First-principles data

otherwise H-covered 4H-SiC(000-1) with bilayer steps, reaction SiCl3CH3(g) → SiCl2CH3* + Cl* (dissociative adsorption; SiCl2CH3 goes to the C atom and Cl to the Si atom) at an atom of a step's edge and the lower terrace's nearest (bare Si and bare C), 2.62 nm² cell
functional: rev-vdW-DF2//r2SCAN+rVV10
remark: not checked against measurements
ΔE_ads before reaction (negative if bound): -0.66 eV
ΔE_rxn from the separated reactants to the product: -1.06 eV

calcium and zirconium co-doped AlN, rocksalt phase, at 12.5% and 12.5% of the cation sites, respectively, stress-free, one quasi-random Al36Ca6Zr6N48 cell
functional: r2SCAN+rVV10
remark: not checked against measurements
lattice constant a: 4.251 Å

a Si vacancy near the interface of SiO2 on Si(001) (model 3), 0.6 Å into the Si from interface 2, at a site bonded to 2 O + 2 Si
functional: r²SCAN
remark: one site in one model; one charge is only metastable; includes a wider rearrangement of the stack; not converged with the cell's size; the same calculation in HSE06 missed its lab check
ε(+2/+1) − E_VBM, Si: -1.44 eV
ε(+1/0) − E_VBM, Si: -0.06 eV
ε(0/-1) − E_VBM, Si: 1.50 eV
ε(0/-2) − E_VBM, Si: 1.13 eV

SiHF2(a) → SiHF(a) + F(a) on the Ru(0001) facet
functional: rev-vdW-DF2
remark: not checked against measurements; a bond is so stretched that an adsorbate may be little more than its pieces
ΔE of reaction with adsorbates at infinite separation: 0.84 eV

adlayer of Cp on Si-terminated HfSi(210) (axes b < c < a), 2.14 nm² cell
functional: r2SCAN+rVV10//rev-vdW-DF2
remark: not checked against measurements
mean formation energy per adsorbate at 3.3 per nm², against CH4(g) and H2(g): 5.34 eV
mean formation energy per adsorbate at 3.7 per nm², against CH4(g) and H2(g): 5.40 eV

loss of H⁺ and H2O from [MoO(OH)2(H2O)3]⁺ to give [MoO(OH)3(H2O)] in water
functional: PBE0-D3(BJ)/SMD//B3LYP-D4 with 12 explicit outer waters
remark: the same calculation in ωB97M-V/SMD missed its lab check; the method's mean absolute error on like measurements is 2.2 log units
pKa value at 25 °C: 0.2

added Sb atom in a-Si3N4, charge 0, mean over cells
functional: r2SCAN+rVV10 on r2SCAN geometries
remark: not checked against measurements; a learned potential made the glass; a saddle is unconfirmed; the guest binds to a flaw of the glass in some cells; an electronic state is unsure; a lower path may be missing
migration barrier over 10 Å from the lowest-energy site: 5.55 eV

scandium-doped ZrO2 in the polar Pca2_1 phase, Sc on 6.25% of cation sites with compensating V_O on 1.56% of O sites, (001) film at 0% biaxial strain, one quasi-random Zr30Sc2O63 cell, single domain, axis 1 the long one and 3 along the polarization as counted from fluorite
functional: PBEsol
remark: not checked against measurements
elastic stiffness constant C44: 76 GPa
elastic stiffness constant C55: 77 GPa
elastic stiffness constant C66: 109 GPa

amorphous In-Ga-Zn oxide (In:Ga:Zn = 2:2:1), In atom (bonded to 5 O at 2.06 to 2.19 Å), defect-free, quenched sample 6
functional: r2SCAN with semicore states
remark: such values missed their lab check, which had only other elements; a learned potential made the glass
¹¹⁵In NQCC (C_Q): 229 MHz

amorphous SiO2 with a methylated surface, used as a model of SiOCH, having 2.8 Si-CH3 and 1.4 OH per square nanometer, reaction O-H* + Ru(EtCp)(NC4H4) → O-Ru(EtCp)* + pyrrole (Ru(EtCp)(NC4H4) = (ethylcyclopentadienyl)(pyrrolyl)ruthenium) at a full inhibitor layer of acetic acid (bound by AcOH + OH* → C2H3O2* + H2O; 0.7 per nm²), 1.45 nm² cell, gas at 10 Pa
functional: transition-state theory on HSE06-D3(BJ)//r2SCAN+rVV10
remark: not checked against measurements; no saddle was found; one patch of a glass that a learned potential made; the products lie above the transition state; the slab may have a lower form; with estimated vibrations
log10 of the net rate per site in s⁻¹ at 150 °C, ignoring competing reactions: -13.3
log10 of the net rate per site in s⁻¹ at 250 °C, ignoring competing reactions: -10.2
log10 of the net rate per site in s⁻¹ at 350 °C, ignoring competing reactions: -8.0

gas-phase abstraction Rh(EtCp)(chd) + H → Rh(cyclo[C(CHCH3)CHCHCHCH])(chd) + H2, chd: 1,3-cyclohexadiene
functional: PW6B95-D3(BJ)//ωB97X-D3(BJ)
remark: the same calculation in ωB97M-V missed its lab check on transition metals' reaction enthalpies
enthalpy of reaction at 298 K: -69.1 kJ mol⁻¹

cobalt disilicide (Fm-3m), free-standing (110) nanofilm (thickness 0.75 nm), 4 atomic layers, with 5 H atoms/nm² adsorbed in an ordered layer on the top face, 300 K, current along [001]
functional: r²SCAN
remark: not checked against measurements
G_ball/W (ΔEF = -0.2 eV): 4.56 G₀/nm
G_ball/W (ΔEF = -0.1 eV): 5.06 G₀/nm
G_ball/W (ΔEF = +0.1 eV): 4.31 G₀/nm
G_ball/W (ΔEF = +0.2 eV): 3.75 G₀/nm